Calculated properties

compound, space group, system, method, ΔE vs. the undeformed cell [meV per atom], mean in-plane stress σ_∥ (positive = tensile) [GPa]
SiGe, R-3m, -0.5% biaxial strain in the (11-20) plane, DFT (PBEsol), 0.673, -0.930